Simulation summary

compound	space group	theory	result
monoclinic rubidium bismuth oxide (RbBiO2)	C2/c	r2SCAN	average QTAIM charge of Rb 0.84 e; average QTAIM charge of Bi 1.70 e; average QTAIM charge of O -1.27 e
monoclinic EuBS3O12	C2/c	r2SCAN	principal EFG component Vzz at the B site 0.44 ×10²¹ V/m²; B quadrupolar asymmetry parameter ηQ 0.58; modulus of the boron nuclear quadrupole coupling e²Qq/h 0.429 MHz; position of the highest-frequency peak in the boron NQR spectrum 0.226 MHz